DFT results

r2SCAN+rVV10 run on polar orthorhombic (Pca21) HfO2 with Al on 6.25% of the cation sites and H on 3.12% of the anion sites, stress-free, one quasi-random Hf30Al2O62H2 cell, single domain, axis 1 the long one and 3 along the polarization as counted from fluorite (remark: not checked against measurements) finished: 33 component of the piezoelectric stress tensor e = -1.69 C m⁻², 31 component of the piezoelectric stress tensor e = -1.78 C m⁻², 32 component of the piezoelectric stress tensor e = -1.54 C m⁻², 15 component of the piezoelectric stress tensor e = -0.31 C m⁻², 24 component of the piezoelectric stress tensor e = 0.62 C m⁻²
LAK with a full core hole on r2SCAN geometries run on amorphous oxide of In and Ga in the atomic ratio 2:1, O atom (neighbours Ga at 1.85 Å (which has 4 O), In at 2.19 Å (5 O), In at 2.20 Å (6 O), In at 2.39 Å (6 O); 2.52 Å from the defect) at an O vacancy (charge +2; the missing O was bonded to 3 In; nearest metals In at 1.8 Å, In at 2.1 Å, In at 2.5 Å, In at 3.3 Å and Ga at 3.3 Å), 1 eV line broadening, absolute energy scale set by the measured peak of ZnO (remark: not checked against measurements; a learned potential made the glass; includes a lasting rearrangement of the glass) finished: cross section at the 1st of 4 maxima in the O K-edge NEXAFS spectrum = 1.25 Mb, O K-edge XAS peak cross-section (peak 2 of 4) = 0.71 Mb, σ_peak (O K-edge XAS, peak 3 of 4) = 0.59 Mb, photoabsorption cross-section σ at O K-edge peak 4 of 4 = 0.36 Mb
r2SCAN+rVV10 run on hydroxylated α-Al2O3(0001) surface with 15.3 bridging OH groups per nm², band of the Al-O stretch of OH bonded to two Al (5 modes per cell) at the reacting site before the step O-H* + O-HfCl3* → (O)2HfCl2* + HCl (earlier: HfCl4 binds at O-H and loses Cl as HCl), A_cell = 1.4 nm² (remark: such values missed their lab check in r2SCAN+rVV10; less sure, as it couples to atoms that were held) finished: ν̃_harm of the band's lowest-wavenumber component = 671 cm^-1, ω_harm (highest mode of the band) = 711 cm^-1, ν̃_harm (E ⊥ surface) = 703 cm^-1, harmonic wavenumber for an electric field parallel to the surface = 697 cm^-1
r2SCAN+rVV10//rev-vdW-DF2 run on solid-to-gas transition 2 CdI2 → Cd2I4, layered solid with P3m1 symmetry and 13 formula units per primitive unit cell (remark: the same calculation in rev-vdW-DF2 missed its lab check on differences between like compounds) finished: magnitude of the static lattice energy (vibrations neglected) = 218.8 kJ/mol, heat of sublimation at 298 K (approximated as static energy − 2RT) = 213.8 kJ/mol
LC-ωPBE-D3(BJ)/SMD//B3LYP-D4 run on Sc–N bond cleavage in Sc(OH)F(H2O)-NHSc(OH)2(H2O) (a cluster model of ScN) by H3PO4 in aqueous solution, 3 additional explicit H₂O, etchant at 1 mol L⁻¹, path starting with binding of the new group at the metal center (remark: this method missed its lab check; the change with temperature is unreliable; the metal has fewer neighbors than in many solids, so may react far more easily than its film; the metal may hold too few waters; ωB97M-V's barriers on metals are below measured ones; forms with a further bridge, which can be much lower, were left out) finished: per-bond log10 TST rate (rate in s⁻¹) for 1 M etchant at T = 80 °C = 4.8, per-bond log10 TST rate (rate in s⁻¹) for 1 M etchant at T = 160 °C = 6.2
PBEsol on r2SCAN geometries run on HfN [No. 225], interstitial Ir (Ir_i) (remark: not checked against measurements; it pushes an atom of N off its site) finished: heat of solution of Ir from bulk iridium = 9.42 eV
r2SCAN ΔSCF run on monoclinic-phase HfO2(010) capacitor with Mo(110) electrodes and 5.6 excess O atoms per nm², Hf atom (bonded to 1 H at 1.98 Å and 6 O at 2.06 to 2.29 Å; bonded to the added H; 2.7 Å into the monoclinic HfO2(010) from the electrode's outer plane) at interstitial H (1.6 Å into the monoclinic HfO2(010) from the electrode's outer plane) in a stack (remark: atoms' shifts narrowly missed their lab check; one small model of the interface; without the defect, a final state screened by an electron from the metal, up to 1 eV under the poorly screened one; the frozen core made Hf's shifts 21% too large in test molecules) finished: Hf 4f BE shift vs. the same atom without the defect = -0.24 eV
r2SCAN-D4/SMD//B3LYP-D4 run on aqueous cleavage of the Si-Si bond of Si(OH)3-SiH2CH3 (a cluster model of carbon-doped silicon) by HF, explicit solvation by 3 further H2O, 1 mol dm⁻³ etchant, by an associative mechanism (remark: this method missed its lab check) finished: Gibbs energy of activation at 25 °C taken as the largest increase from the reactants or any preceding minimum = 97.0 kJ/mol, per-bond log10 TST rate (rate in s⁻¹) for 1 M etchant at T = 25 °C = -4.2
r2SCAN molecular dynamics run on bare Si(100) p(2x2) slab with tilted dimers, one impact of a neutral 50 eV Ne atom, at normal incidence, lateral offsets 1.79 Å from Si at the top and 0.84 Å from Si 1.4 Å down from the top, surface at 0 K, at F_max on the projectile (remark: one trajectory, not a mean) finished: force experienced by the projectile = 43.1 eV/Å, d(projectile–nearest Si) = 1.22 Å, projectile depth d below the host's uppermost atom (d < 0 above it) = 0.84 Å, kinetic energy of the projectile = 32.39 eV
r2SCAN ΔSCF run on amorphous oxide of In and Ga in the atomic ratio 1:1, nearest metal to an H on metal at an O vacancy holding one H (charge -1; with two electrons trapped on metals) (remark: not checked against measurements; a learned potential made the glass; without the cell's charged background, about 0.2 eV higher per unit of positive charge; most sites may ionize in a larger cell; some sites aren't minima in HSE06; most sites are probably less stable than at charge +1) finished: site-averaged In 3d CLS (12 In sites, site BE minus mean In BE in the defect-free film) = -0.22 eV, In 3d binding energy minus its mean value in the defect-free film (minimum over 12 In sites) = -0.74 eV, shift in In 3d core-electron binding energy (ΔCEBE) from the In average of the film without defects, maximum of 12 indium sites = 0.02 eV, In 3d core-level binding energy shift relative to the In average in the defect-free film, averaged over the 9 sites bonded to 4 O and 1 H = -0.19 eV, In 3d core-level binding energy shift relative to the In average in the defect-free film, averaged over the 3 sites bonded to 5 O and 1 H = -0.30 eV
r2SCAN on HSE06 geometries run on m-HfO2, Ti-C pair (TiHf–CO), charge -1, spin 1/2, on the O site with 4 Hf at a mean 2.20 Å, about C1 symmetry, nucleus: O with 3 Hf at 2.09 to 2.22 Å and 1 Ti at 2.36 Å, 2.64 Å from the atom with the most spin (remark: this charge is never the stable one; in a test radical the isotropic part was over 25% off the all-electron value) finished: isotropic hyperfine parameter a for ¹⁷O = -16.6 MHz, ¹⁷O dipolar hyperfine coupling T (A∥ = a_iso + 2T) = -4.33 MHz
r2SCAN+rVV10//rev-vdW-DF2 run on the reaction Hf(MeCp)* → Hf(cyclo[C(CH2)CHCHCHCH])* + H* on Si-terminated HfSi(210) (axes b < c < a) (remark: this method puts whole depositions too far uphill) finished: ΔE_rxn (species adsorbed separately) = -0.01 eV